Computed values

Q: What does PBEsol give for Hf₂InO₇Y [C2, monoclinic] (remark: doubtful: the cell and its end members may not have kept one structure)?
A: The energy of mixing from In2Hf2O7 and Y2Hf2O7 in the C2/m structure is 2.642 meV/atom.